Simulation summary

Formula; Method; Remark; Migration energy of the Bi–vacancy pair on Cu sites along [11-4] [eV]; Diffusion barrier of the Bi interstitial or interstitialcy along [1-10] [eV]
Bi diffusion along the Σ9 (221)[1-10] symmetric tilt grain boundary in fcc Cu; RPBE; "the same calculation in r2SCAN missed its lab check; may depend on the cell's width"; 1.52; 0.45